Task: estimate the r2SCAN+rVV10 result for RbGeVSe3 (P21/m).
Answer: net magnetization 0.33 Bohr magnetons per atom